Compound  Symmetry  Theory  Heat of formation [eV/atom]
tetragonal NbWRu6Si4  No. 139  optB86b-vdW  -0.45
tetragonal ordered Ca5Mg0.5Cd0.5  No. 139  OFR2  -0.06